First-principles data

formula  space group  system  functional  result
FePt8  I4/mmm  interstitial hydrogen atom (H(i))  r2SCAN  binding energy of one added H atom -0.55 eV; volume that one added H atom takes up 4.1 Å³; change of the cell's net moment with one H atom added -0.02 μB; net moment lost on adding one H atom 0.02 μB
Ba2FeO4  I4/mmm  -  r2SCAN  volume 14.9 Å³/atom
BGe3Nb5  Pnma  (1 0 1)-oriented surface  r2SCAN  work function 4.40 eV
ScCu4P2  P42/mnm  -  LDA  net moment 0.00 μB/atom